Computed values

compound  theory  remark  result
HF/trifluoroacetic acid at 185 °C and 3000 Pa  PySCF (B3LYP, small basis)  the pressure is the additive's, beside 1,000 Pa of HF  branching fraction of the additive-assisted channel in nitride etching 0.97; energy of the additive-mediated transition state on the oxide surface 0.11 eV; log10 of the nitride etch rate in nm/min -1.20; log10 selectivity towards nitride 4.10
HF with O=C(O)C(F)(F)C(F)(F)F at 235 °C and 20000 Pa  B3LYP-D3(BJ) saddle energies with OrbMol vibrations in Eyring rates  the pressure is the additive's, beside 1,000 Pa of HF  branching fraction of the additive-assisted channel in nitride etching 0.99; log10 of the nitride etch rate in nm/min -0.97; log10 selectivity towards nitride 5.04
HF with O=C(O)C(F)F at 260 °C and 10000 Pa  PySCF (B3LYP, small basis)  the pressure is the additive's, beside 1,000 Pa of HF  branching fraction of the additive-assisted channel in nitride etching 0.65; energy of the additive-mediated transition state on the oxide surface 0.08 eV; log10 of the nitride etch rate in nm/min -1.63; log10 selectivity towards nitride 2.18
HF with O=C(O)C(Cl)Cl at 235 °C and 15000 Pa  B3LYP-D3(BJ) saddle energies with OrbMol vibrations in Eyring rates  the pressure is the additive's, beside 1,000 Pa of HF  branching fraction of the additive-assisted channel in nitride etching 0.98; log10 of the nitride etch rate in nm/min -1.22; log10 selectivity towards nitride 4.78